First-principles data

## Al₅Ni₂RuCo₂ (space group No. 99), -3% uniaxial strain along [001]
PBEsol results
lattice constant a: 2.937 Å
lattice constant c: 13.60 Å
density: 6.670 g/cm³
mean distance to the nearest neighbour: 2.471 Å
shortest distance from Ru to its first shell of neighbours: 2.503 Å
longest distance from Ru to its first shell of neighbours: 2.521 Å